Crystal, Case, Theory, Remark, Total energy minus that of the monoclinic film [meV per formula unit]
"Al-substituted Pbca ZrO2 (antipolar orthorhombic), Al/(all cations) = 12.5%, compensating O vacancy site fraction = 3.12%", "polar-phase (001) in-plane lattice, ε∥ = 0%, this phase in its lowest-energy epitaxial orientation, single quasirandom Zr28Al4O62 supercell", DFT (r2SCAN), not checked against measurements, 72.7
tetragonal (P42/nmc) Hf0.5Zr0.5O2 with La on 12.5% of the cation sites and compensating vacancies on 3.12% of the O sites, "clamped to the polar phase's (001) plane at -2% biaxial strain, in its own lowest orientation, one quasi-random Hf14Zr14La4O62 cell", DFT (LDA), "the same calculation in r2SCAN+rVV10 missed its lab check; the tetragonal cell is distorted, and is tetragonal only on average", -65.3